Calculated properties

Formula, System, Functional, Remark, Result
"Si(111), each top Si atom capped by one F, after adsorption of 6.9 F nm⁻²", "reaction F(g) → F(surface), lateral cell area of 1.15 nm²", RPBE//r²SCAN+rVV10, "r2SCAN+rVV10 missed its lab check on metals; a rebuilt layer, which a real surface needn't reach", mean reaction energy (from zero up to this coverage) -4.41 eV
amorphous Al2O3 layer between (110)-oriented molybdenum electrodes with an additional 6.2 oxygen atoms per square nanometre, O atom (bonded to 3 Mo at 2.07 to 2.18 Å; 3.3 Å from the defect's centre; 1.3 Å outside the electrode's outer plane) at Ti on Al's site (2.3 Å into the amorphous Al2O3 from the electrode's outer plane) in a stack, PBEsol ΔSCF on r²SCAN geometries, "atoms' shifts narrowly missed their lab check; one small model of the interface; the stack has a lower, rebuilt form; includes a wider rearrangement of the stack; atoms move off their sites; the oxide's binding energies are probably too high", "core-level O 1s binding energy (from the Fermi level, calibrated to one measured line) 530.69 eV"
bare α-Al2O3 (0001) substrate, "O atom (bonded to C, and to Al of the surface; O-C 1.17 Å, O-surface Al 2.05 Å; one of 2 alike) of intact adsorbed dicobalt hexacarbonyl tert-butylacetylene, coverage 0.73 × 10¹⁴ cm⁻²", r²SCAN ΔSCF on r²SCAN+rVV10 geometries, not checked against measurements; a bond of the surface opens, initial-state part of the O 1s shift (relative to O bonded to C in gaseous CCTBA) 1.23 eV
bare monoclinic HfO2(-111), "surface O atom (bonded to 2 Hf, and to Si of the adsorbate; 0.1 Å above the adsorbate-free surface's top heavy atom) beside reacted SiMe2Cl2 (split into C2H6ClSi (on Hf and O) and Cl (on Hf)), coverage 0.76 per nm²", HSE06 ΔSCF on r²SCAN+rVV10 geometries, "its lab check passed, but had no case like this; other products may be lower", "core-level O 1s binding energy (from the vacuum level of the adsorbate-free surface, calibrated to one measured line) 536.53 eV; core-level O 1s binding-energy shift (relative to the substrate's own line) 1.04 eV"
hydrogen interstitial near the interface between monoclinic ZrO2(001) and amorphous SiO2, "site in a-SiO2 at 0.4 Å from interface no. 1, bound to 1 O in the +1 state and to 2 Zr in the -1 state", DFT (r2SCAN), "one site in one model; one charge is only metastable; the H stays a proton, with its electrons on the stack's own atoms; the same calculation in HSE06 missed its lab check", transition level above valence band of monoclinic ZrO2 (+1/0) 4.21 eV
gas-phase ion-pair formation e⁻ + ScCl2(NMe2) → ScCl(NMe2)⁺ + Cl⁻ + e⁻, -, r²SCAN-D4//ωB97X-D3(BJ), not checked against measurements, thermochemical threshold energy at 0 K 7.75 eV
"fluorinated wurtzite ZnO(0001), with 5.6 bridging F per nm²", "etch step *ZnF2 + *O + HF(g) + H2O(g) → *ZnF2-F + *O-H + H2O(g), where F is shared with Zn and Zn (HF splitting its H-F bond over ZnF2 and O, with H2O as the proton's relay), 1.08 nm² cell", ωB97M-V//r²SCAN+rVV10, not checked against measurements; a higher saddle may lie on the way; other bonds change too; the barrier may be largely the molecule's release from another site; the polar slab has an unscreened field; the product isn't quite the equation's, reverse barrier (from the adsorbed products) 1.21 eV
A-type lanthanum(III) oxide, "Al replacing La paired with Ge replacing La, charge -1, atom: Ge with 3 O at 1.94 to 1.98 Å, part of the defect", HSE06 ΔSCF on r²SCAN geometries, such values missed their lab check, core-level Ge 2p binding-energy shift (relative to Ge on La's site at charge +1) -1.48 eV
amorphous ZrO2/amorphous Al2O3 heterostructure, "interstitial H (charge +1; 1.8 Å into the amorphous Al2O3 from the interface; nearest its centre are H at 0.0 Å, O at 1.0 Å and O at 1.6 Å) in a stack", PBEsol on HSE06 geometries, atoms' shifts narrowly missed their lab check; one small model of the interface, "initial-state Zr 3d binding-energy shift caused by the defect (one atom 2.8 Å from the defect's centre) 0.12 eV; initial-state Al 2p binding-energy shift caused by the defect (one atom 2.8 Å from the defect's centre) 0.19 eV; initial-state O 1s binding-energy shift caused by the defect (one atom 2.9 Å from the defect's centre, the lower in value of 2 sorts there) 0.17 eV; initial-state O 1s binding-energy shift caused by the defect (one atom 2.9 Å from the defect's centre, the higher in value of 2 sorts there) 0.33 eV; initial-state O 1s binding-energy shift caused by the defect (one atom 3.0 Å from the defect's centre) 0.33 eV; initial-state O 1s binding-energy shift caused by the defect (mean over 2 atoms 3.2 Å from the defect's centre) 0.17 eV"
"hydroxylated (-111) surface of monoclinic ZrO2 (2.3 terminal OH/nm², 2.3 bridging OH/nm², 2.3 H2O/nm²)", "Ga atom (in C2H6Ga; bonded to 2 C, and to 2 O of the surface) of the adsorbed product of the step O-H* + GaMe3 → O-GaMe2* + CH4, coverage 0.75 × 10¹⁴ cm⁻²", PBEsol ΔSCF on r²SCAN+rVV10 geometries, "its lab check passed, but had no case like this; its calibration, in a metal, may not carry over; the product may have lower forms", "core-level Ga 2p3/2 binding energy (from the vacuum level of the adsorbate-free surface, calibrated to one measured line) 1121.56 eV"
the reactant complex of the gas-phase ligand exchange V(N(CH3)2)4 + AlCl3 → V(N(CH3)2)3Cl + Al(N(CH3)2)Cl2, doublet, r²SCAN-D4//ωB97X-D3(BJ), not checked against measurements, enthalpy at 298 K relative to the separated reactants -170.5 kJ/mol
the reaction Si2H6* → SiH3SiH2* + H* on Si-terminated tetragonal WSi2(112) precovered with 8.0 Cl per nm², 1.24 nm² cell, optB88-vdW//rev-vdW-DF2, the same calculation in rev-vdW-DF2 missed its lab check on clean surfaces' barriers; the layer has a lower arrangement that the search missed; the saddle has no imaginary mode on a rigid slab; the surface itself rearranges; may include a further rebuilding of the surface; any barrier to entering the layer is left out, energy of the transition state relative to the gas-phase reactant 0.44 eV
low quartz (silicon dioxide), "Al replacing Si paired with Zr replacing Si, total magnetic moment 2 μB for q = +1 and 1 μB for q = 0, metastable configuration at q = 0", DD-r²SCAN, it has rearranged away from the named sites; the same atoms are lower as another defect, transition level above valence band (+1/0) 2.10 eV; transition level below conduction band (+1/0) 8.48 eV
gas-phase reaction MoH2Cp2 + SiF(OSiH3)3 → MoH2CpF + Si(OSiH3)3(cyclo[CHCHCHCHCH]), second reactant: a molecular model of a fluoride; surface modeled: silica, ωB97X-D3(BJ), -, Mo-F distance (new bond in the first product) 1.85 Å; Mo-F Mayer bond order (new bond in the first product) 0.85; Hirshfeld charge on the Mo in the first product 0.50 e; Si-C distance (new bond in the second product) 1.87 Å; Si-C Mayer bond order (new bond in the second product) 0.98; Hirshfeld charge on the Si at the reaction site in the second product 0.56 e
"missing O atom with S added, near the boundary of amorphous SiO2 on amorphous InGaZnO4", distance from interface 1 into the amorphous InGaZnO4: 0.8 Å, HISS, one site in one model; a lower structure may be missing; includes a wider rearrangement of the stack; not checked against measurements, binding energy (positive if bound) relative to a free S atom (charge +2 before and after) 2.01 eV
carbon interstitial close to the amorphous HfO2/amorphous In3GaZn2O8 interface, "0.9 Å into the amorphous In3GaZn2O8 from interface 2, bonded to 3 O at charge +4, bonded to 1 In + 2 O at charge +2", hybrid DFT (HSE06), one site in one model; one charge is only metastable; includes a wider rearrangement of the stack; not converged with the cell's size; its depth differs with its charge; this method missed its lab check; includes rebonding, vertical level above valence band of amorphous In3GaZn2O8 (charge +3 to +4) 1.26 eV; relaxation energy after the vertical transition (charge +3 to +4) 3.14 eV; mass-weighted displacement ΔQ between the charge states (+4/+3) 16.2 amu^½ Å
polar orthorhombic Hf0.5Zr0.5O2 (space group 29) with cation-site Sr at 3.12% and compensating O vacancies on 1.56% of the O sublattice, "(001) epitaxial film, biaxial strain of -2%, alloy modelled by one Zr16Hf15SrO63 SQS, spatially uniform switching via a tetragonal structure", DFT (PBEsol), the same calculation in r2SCAN+rVV10 missed its lab check; real films switch at far lower fields, intrinsic coercive field from the path's steepest slope (forward) 10.8 MV/cm; intrinsic coercive field from the path's steepest slope (backward) 6.3 MV/cm
diamond (carbon), "Al on a lattice site paired with Be on a lattice site, lowest-energy structure taken separately for each charge", DFT (r2SCAN), -, "relaxation volume (charge -1, Fermi level at the valence band top) 10.1 Å³; relaxation volume (charge -1, Fermi level at the conduction band bottom) 9.3 Å³; slope of the formation energy with tensile biaxial strain in the (001) plane (charge -1, Fermi level at the valence band top) -507 meV/%; slope of the formation energy with tensile strain under uniaxial stress along [110] (charge -1, Fermi level at the valence band top, minimum over orientations) -359 meV/%; slope of the formation energy with tensile strain under uniaxial stress along [110] (charge -1, Fermi level at the valence band top, maximum over orientations) -141 meV/%"
amorphous Ga-Zn oxide (Ga:Zn = 1:2), "Ga atom (neighbours O at 1.84, 1.87 and 1.92 Å; H at 1.54 Å; nearest metal Ga at 3.06 Å; 1.54 Å from the defect) at an O vacancy holding two H (charge 0; as two H on metals; the missing O was bonded to 1 Ga and 3 Zn; nearest metals Zn at 2.0 Å, Ga at 2.2 Å, Zn at 2.3 Å, Zn at 2.3 Å and Ga at 3.3 Å)", r²SCAN ΔSCF, not checked against measurements; a learned potential made the glass, core-level Ga 2p binding-energy shift (relative to its element's mean in the defect-free film) -0.08 eV
a shorted capacitor of tetragonal (P4mm) BaTiO3 (001) between Pt(001) electrodes, "17 cation planes thick, ending in TiO2, fcc Pt strained to fit the film, abrupt single-domain model, with Nb in place of all the outermost cations at its top interface, polarized toward the top interface, at the interface that the polarization points toward", r²SCAN+rVV10, not checked against measurements, areal density of contacts from the film's Nb to the electrode's Pt 6.4 per nm²; shortest length of contacts from the film's Nb to the electrode's Pt 2.41 Å; mean length of contacts from the film's Nb to the electrode's Pt 2.41 Å
silicon dangling bond back-bonded to three oxygen atoms near the interface of SiO2 with Si0.75Ge0.25(110) coherently strained to Si, "4.3 Å into the amorphous SiO2 from interface 2, total charge 0, reaction: Si• + HCl → Si-Cl + H", hybrid DFT (HSE06), one path at one site in one model; an end point may not be fully relaxed; not checked against measurements, reaction energy (final less initial state) -0.87 eV
"bare NiSi(010), in the setting Pnma, whose b is the shortest axis", "surface Ni atom (bonded to 4 Si, and to I and Ti of the adsorbate; 0.2 Å above the adsorbate-free surface's top heavy atom) beside reacted TiI4 (split into I2Ti (on Ni and Si), I (on Si) and I (on Ni)), coverage 0.89 per nm²", PBEsol ΔSCF on r²SCAN+rVV10 geometries, "its lab check passed, but had no case like this; the thin slab distorts; the surface is metastable, as it has a lower form; its calibration, in a metal, may not carry over; other products may be lower", "core-level Ni 2p3/2 binding energy (from the Fermi level, calibrated to one measured line) 852.97 eV"
gaseous WCl5(OtBu), name: (tert-butoxo)pentachlorotungsten, binary-encounter-Bethe (BEB) theory on G0W0 levels//ωB97X-D3(BJ), not checked against measurements, total electron-impact ionization cross section at 100 eV 33.9 Å²; total electron-impact ionization cross section at 200 eV 26.6 Å²; total electron-impact ionization cross section at 500 eV 15.4 Å²; total electron-impact ionization cross section at 1000 eV 9.28 Å²
unmodified copper (100), "ordered monolayer of the sulfonic acid C6H6O3S (R-SO3H → RSO3* + ½ H2, R = phenyl)", BEEF-vdW on rev-vdW-DF2 geometries, "not checked against measurements; a small difference, which magnifies errors", "reaction energy per added molecule (on going from 3.94 to 4.51 per nm², negative if favourable) -0.4 eV; reaction energy per added molecule (on going from 4.51 to 5.26 per nm², negative if favourable) 2.3 eV"